Calculated properties

According to HSE06, tetragonal Ag₂MgSnTe₄ [I4̄2m] has a calculated band-gap energy of 0.84 eV.
At the HSE06 level, CaNb2O4 [Pbcm] shows a calculated band-gap energy of 2.14 eV.
At the r²SCAN level, tetragonal Ba₁₈NiHf₈O₃₆ [I4/mmm] shows a calculated band-gap energy of 1.24 eV.
According to r²SCAN, Ni8O7 [P-3m1] has a calculated band-gap energy of 0.00 eV.
According to HSE06, orthorhombic MgZnAl₂GeTe₃ [Pmc2₁] has a calculated band-gap energy of 1.97 eV.
According to HSEsol, triclinic Li₄CaMg₂Si₂N₆ [P1̄] has a calculated band-gap energy of 4.24 eV.
According to G0W0 with spin-orbit coupling, TlRaBiTeO6 [F-43m] has a calculated band-gap energy of 2.65 eV.
According to r²SCAN, Ga15RhON15 [Cm] has a calculated band-gap energy of 0.94 eV.